Calculated properties

* 3C-silicon carbide, Sn dopant on a Si site adjacent to a vacancy on the Si sublattice, at the lowest point of the migration energy curve: HSE06 (remark: not checked against measurements) charge-state +1 relaxation volume, Fermi level pinned to the valence band edge -2.2 Å3, relaxation volume ΔV_rel of the +1 charge state, Fermi energy at the conduction band edge -2.6 Å3
* SiCl4 adsorbed on Si-terminated CoSi2(111) precovered with 3.4 (EtCp) per nm², 1.49 nm² cell: r2SCAN+rVV10//rev-vdW-DF2 (remark: the same calculation in rev-vdW-DF2 missed its lab check on clean surfaces; the layer has a lower arrangement that the search missed; the clean surface's cell may differ in width) shift in adsorption energy vs. the clean surface (positive if weaker) 0.03 eV
* amorphous InGaZnO_x (In/Ga/Zn molar ratio 10/1/1), O atom (of those within 4 Å) whose 1s level changes most at interstitial H (charge -1): LAK on r2SCAN geometries (remark: such values missed their lab check; a learned potential made the glass; some sites aren't minima in HSE06; some sites include a lasting rearrangement of the glass; most sites probably have a lower form) ¹⁷O NQCC magnitude abs(C_Q), averaged over the 4 sites where it is bonded to 4 In 1.79 MHz
* polar o-Hf0.5Zr0.5O2 with 3.12% of the cations replaced by Be and 1.56% of the O sites left vacant as compensation, -2% biaxial strain relative to the polar phase's (111) plane, lowest-energy orientation for this phase, one Zr16Hf15BeO63 SQS cell: LDA (remark: not checked against measurements) shortest cell edge in the pseudocubic setting 4.959 Å, intermediate pseudo-cubic cell parameter 4.990 Å, largest pseudocubic lattice parameter 5.157 Å
* clean monoclinic HfO2(001) surface, surface Hf atom (bonded to 4 O, and to C and F of the adsorbate; 0.8 Å below the adsorbate-free surface's top heavy atom) beside intact adsorbed hexafluorobutadiene, surface coverage 0.95 nm⁻²: HSE06 ΔSCF on r2SCAN+rVV10 geometries (remark: its lab check passed, but had no case like this; the surface is metastable, as it has a lower form; its calibration, in a metal, may not carry over; at best metastable, as a reacted form is lower; a bond of the surface opens; less sure for a transition metal in a compound) Hf 4f7/2 binding energy (referenced to the vacuum level of the adsorbate-free surface, calibrated to one measured line) 21.99 eV
* amorphous Ga-Zn mixed oxide with a molar Ga-to-Zn ratio of 2:1, O atom (neighbours Ga at 1.93 Å (which has 4 O), Ga at 2.01 Å (4 O), Zn at 2.10 Å (4 O), Zn at 2.12 Å (4 O); 2.54 Å from the defect) at an O vacancy (charge +2; the missing O was bonded to 2 Ga and 1 Zn; nearest metals Ga at 2.0 Å, Ga at 2.4 Å, Zn at 2.9 Å, Ga at 3.0 Å and Zn at 3.7 Å), broadening = 1 eV, energy calibrated to expt. ZnO peak: LAK with a full core hole on r2SCAN geometries (remark: not checked against measurements; a learned potential made the glass; includes a lasting rearrangement of the glass) O K-edge σ_abs at peak 1 of 3 1.89 Mb, maximum cross-section σ_max of O K-edge absorption peak 2 of 3 0.71 Mb, photoabsorption cross-section σ at the 3rd of 3 O K-edge peaks 0.46 Mb
* HfZrO4 (space group Pc), vacancy of O next to a vacancy of Zr, on the O site with 1 Hf + 2 Zr neighbours at a mean 2.11 Å, net spin 1 μB at charge +1 and 0 μB at charge 0, in a metastable form at charge +1: HISS mass-weighted displacement ΔQ between charge states +1 and 0 3.27 amu^½ Å, largest single-atom relaxation between charge states +1 and 0 0.18 Å
* amorphous Ga-Zn oxide (Ga:Zn = 5:1), Ga atom (with a share of the trapped electrons; neighbours O at 1.84, 1.86 and 1.89 Å; nearest metal Ga at 2.83 Å; 1.71 Å from the defect) at an O vacancy (charge 0; the missing O was bonded to 2 Ga and 1 Zn; nearest metals Zn at 1.6 Å, Ga at 1.7 Å, Ga at 1.7 Å, Ga at 3.2 Å and Ga at 3.7 Å): r2SCAN ΔSCF (remark: not checked against measurements; a learned potential made the glass) Ga 2p XPS binding energy shift vs. the mean over Ga atoms in the defect-free film -0.03 eV
* single Nb atom adsorbed on Ir(111): r2SCAN+rVV10 distance to the closest Ir atom at the energetically most favorable site 2.40 Å, vertical distance above the outermost atom of the clean surface, at the minimum-energy site 1.82 Å, Bader charge in the ground-state adsorption site 1.20 e, Hirshfeld spin moment (absolute value) of the adsorbed atom at its global-minimum adsorption site 0.00 Bohr magnetons, energy cost of moving from the fcc to the hcp hollow -0.275 eV
* Si2H6 adsorbed on hydroxylated wurtzite ZnO(0001), with 5.6 bridging OH per nm², coverage 0.92 per nm², intact: rev-vdW-DF2//r2SCAN+rVV10 (remark: not checked against measurements; the slab has an unscreened polarization field; at best metastable, as a reacted form is lower in r2SCAN+rVV10; a bond of the surface opens) adsorption energy E_ads (negative = exothermic) -0.72 eV
* excess Y atom in non-crystalline Ta50N32O18, initial guess: largest voids, structure relaxed, mean across sites: r²SCAN (remark: a learned potential made the glass) Bader charge of Y at its equilibrium site 2.13 e, atomic volume of Y at its relaxed site from Bader analysis 13.0 Å3, magnetic moment of Y at rest 0 Bohr magnetons, nearest-neighbour distance from Y at its equilibrium position 2.20 Å
* perovskite BaZrO3:Al,Nb (1 Al_Zr + 1 Nb_Zr per 8 f.u.), lowest-energy config. found, stress = 0, SG P4/m, pseudocubic a ≤ b ≤ c: LDA (remark: not checked against measurements; its symmetry isn't settled) a 4.099 Å, lattice parameter b 4.099 Å, length of lattice vector c 4.105 Å, formula unit volume V_fu 68.98 Å3, average M–X–M angle between connected octahedra 176.9 °
* SrO:Be (rock salt, 2 Be_Sr in 16 f.u.), stress-free P-1 structure, one SQS configuration: r2SCAN+rVV10 (remark: not checked against measurements) theoretical E_gap 4.08 eV
* HCHO* → CH2* + O* on Ru(0001) precovered with 9.8 CO/nm², supercell area of 1.02 nm²: RPBE//rev-vdW-DF2 (remark: any barrier to entering the layer is left out) TS energy vs. gas-phase reactant 1.23 eV
* AlN (0001) surface, H-covered, reaction H* + H* → H2(g) (recombinative desorption) at two neighbouring top atoms (Al-H and Al-H), θ(H) = 3/4 of atop sites, 1.00 nm² surface cell: r2SCAN+rVV10 (remark: its k-points omit Γ, so the gap may be too wide) theoretical initial band gap E_g of the thin slab with its surface states 4.03 eV, theoretical HOMO–LUMO gap of the thin slab after reaction (including surface states, any gaseous by-product removed) 1.36 eV
* tetragonal rutile stannic oxide, Cd dopant on a Sn site, net magnetization 1 μB (q = -1), 0 μB (q = -2): HISS (remark: such values missed their lab check) vertical emission energy for recombination of a conduction band electron with the defect in charge state -1 0.79 eV, E_opt (vertical), electron photoionization to the conduction band from charge -2 3.14 eV, vertical emission energy for radiative capture of a hole by the defect in charge state -2 0.91 eV, vertical photoionization energy for hole emission from charge state -1 3.26 eV
* interstitial H in non-crystalline In-Ga oxide of metal ratio In:Ga = 1:2, sample average, E_F set to the CBM, μ = ½E(H2): r²SCAN (remark: a learned potential made the glass; the activation energy is too high, to judge by measurements) E_form,min + E_mig (long-range), charge +1 0.31 eV
* a parallel bilayer of MgBr2 on ZrSe2 in AbC AbC stacking, sites lettered from the bottom, anions in capitals, strained to a common lattice: LDA (remark: not checked against measurements) valence band edge E_v relative to the vacuum above the top surface -5.546 eV, CBM energy referenced to the top-surface vacuum level -5.238 eV
* Te diffusion along the Σ5 (310)[001] symmetric tilt grain boundary in fcc Rh: r²SCAN (remark: this method missed its lab check) migration energy of the substitutional tellurium–rhodium vacancy complex along [001] 1.36 eV, migration energy of the substitutional tellurium–rhodium vacancy complex along [1-30] 1.52 eV, diffusion barrier of the Te interstitial or interstitialcy along [1-30] 0.75 eV
* surface reaction SiHCl3_ads → SiHCl2_ads + Cl_ads on Ti5Si3(0001), Si/Ti termination: rev-vdW-DF2 (remark: this method missed its lab check; the program warned about an electronic state; the saddle has no imaginary mode on a rigid slab; the barrier may be too low, as DFT didn't follow the whole path; it probably has a faster way to split) reaction barrier measured from the adsorbed reactant 0.05 eV
* Si (silicon) (space group Fd-3m), O on Si's site at the 90° Shockley partial, Burgers vector 1/6⟨112⟩, line along ⟨110⟩, glide plane (111), core structure: glide set, with the single-period reconstruction, one defect per 15.4 Å of line: r²SCAN (remark: this method missed its lab check) binding energy to the dislocation in charge state 0 (positive = attractive) 2.55 eV
* ferroelectric Pca2_1 Hf0.5Zr0.5O2(001) film sandwiched between Ti-terminated TiN(111) electrodes under short-circuit conditions, 8 cation planes thick, ordered alloy, rock-salt TiN strained to fit the film, abrupt single-domain model, polarization counted from cubic fluorite, with Zr in place of all the outermost cations at its top interface: r2SCAN+rVV10 (remark: not checked against measurements; electrons in the film probably pin an interface's barrier; such voltages were far off in lab checks, mostly with the wrong sign) V_bi at D = 0 (top electron barrier minus bottom) 0.05 V
* Ge–N bond scission by HF(aq) in the GeF3-NHGe(OH)3 cluster model of an oxidized Ge nitride surface, 3 additional explicit H₂O, etchant at 1 mol L⁻¹, associative reaction path: ωB97M-V/SMD//B3LYP-D4 (remark: this method missed its lab check) relative electronic energy of intermediate 3 (adduct, separated reactants as zero) -97.3 kJ/mol, electronic energy of the fourth transition state relative to the separated reactants (Ge-F forms and H transfer) -87.9 kJ/mol, relative electronic energy of intermediate 4 (adduct, separated reactants = 0) -146.8 kJ/mol, ΔE_elec(separated reactants → TS5, Ge–N bond breaking) -98.1 kJ/mol, E_el(product complex) − E_el(separated reactants) -142.8 kJ/mol
* an extra Rh atom in amorphous SnO2, Fermi level at mid-gap: r2SCAN+rVV10 on r2SCAN geometries (remark: not checked against measurements; a learned potential made the glass; charge or spin leaves the guest in some cells) most stable charge state 3 e
* adsorbate-free Ta(110) surface, ordered monolayer of the phosphonic acid C11H26NO3P (R-PO(OH)2 → RPO3H* + ½ H2, R = 11-aminoundecyl), 4.35 molecules/nm², 1 per cell: rev-vdW-DF2 (remark: not checked against measurements) per-molecule reaction energy ΔE_r (from the uncoated surface and gaseous reactant, ΔE_r < 0 favorable) -3.97 eV, area-normalised energy of reaction between the uncoated substrate and the vapour (negative when exothermic) -17.3 eV/nm², work function Φ of the uncoated substrate 4.98 eV
* zinc-blende Si0.5Ge0.5, F at an interstitial site adjacent to O at an interstitial site, an ordered alloy, charge 0, spin 1/2, about Cs symmetry, nucleus: Ge with 4 Si at 2.40 Å, 3.83 Å from the atom with the most spin: HSE06 (remark: this charge is never the stable one; sensitive to the k-mesh) net unpaired spin inside the atomic Voronoi polyhedron 0.046 electrons, PAW-sphere s spin population of the atom 0.004 electrons, PAW-sphere p spin population of the atom 0.024 electrons, atomic d spin population ρ_d (PAW sphere) 0.002 electrons
* F atom transfer from adsorbed Al(C2H5)F2 to the Al-terminated Ni2Al3(10-11) surface, leaving Al(C2H5)F*: RPBE//rev-vdW-DF2 (remark: this method puts whole depositions too far uphill) surface reaction energy ΔE, each adsorbate in its own cell 0.34 eV
* wurtzite gallium(III) nitride, Fe dopant on a Ga site adjacent to Be at an interstitial site, charge +2, spin 5/2, about Cs symmetry, nucleus: N with 3 Ga at 1.94 to 1.96 Å and 1 Fe at 1.96 Å, 1.96 Å from the atom with the most spin: PBEsol on HSE06 geometries a_iso(¹⁴N) 4.62 MHz, axial part b of the ¹⁴N hyperfine interaction (A∥ = a_iso + 2b) 0.89 MHz, ¹⁴N quadrupole coupling constant e²qQ/h -0.58 MHz, net unpaired spin inside the atomic Voronoi polyhedron 0.218 electrons
* a-SiO2 surface at a coverage of 4.1 OH/nm², band of the rock of CH3 bonded to C (mixed with the N-C stretch of CH2 bonded to C and N; C-C stretch of CH3 bonded to C; the lower in wavenumber of 2 such; one mode per cell) at the reacting site before the step O-H* + (O)2Hf(NEtMe)2* → (O)3Hf(NEtMe)* + HNEtMe (earlier: Hf(NEtMe)4 binds at O-H and loses NEtMe as HNEtMe, then the grafted group loses NEtMe as HNEtMe to another O-H), 1.5 nm² surface cell: r2SCAN+rVV10 (remark: such values missed their lab check in r2SCAN+rVV10; one small patch, and a learned potential made the glass) harmonic vibrational frequency 885 cm⁻¹, harmonic frequency of the deuterated isotopologue (D replacing H) 719 cm⁻¹
* monoclinic (P21/c) Hf0.5Zr0.5O2 with Si on 6.25% of the cation sites and Ce on 6.25% of the cation sites, stress-free, one quasi-random Hf14Zr14Si2Ce2O64 cell: LDA (remark: not checked against measurements) mean optical dielectric constant 5.16
* (111) rs-MgO/rs-ZnO SL, alternating slabs of 2 and 2 cation planes, no applied stress, R-3m, pseudocubic basis (a ≤ b ≤ c), constant-strain value for one domain at 0 K: r2SCAN+rVV10 with PBEsol's Born charges and ε∞ (remark: not checked against measurements; r2SCAN+rVV10 misses the rise in permittivity seen in real (Be,Mg)O films) mean zero-frequency dielectric permittivity ε(0) 14.8, out-of-plane static dielectric constant 13.4, static κ along the a axis 14.8, ε_b(0) 14.8, ε_c(0) 14.8
* zinc-blende GaP (space group F-43m), Zn on Ga's site next to a vacancy of P, charge +1, spin 1/2, about C3v symmetry, nucleus: P with 4 Ga at 2.32 to 2.39 Å, 2.32 Å from the atom with the most spin, mean of 3 alike: DD-PBE0 on HSE06 geometries (remark: this charge is never the stable one; the isotropic part lacks core polarization) ³¹P Fermi contact hyperfine constant 6.78 MHz, ³¹P anisotropic hyperfine coupling constant b (A∥ = a + 2b) 7.80 MHz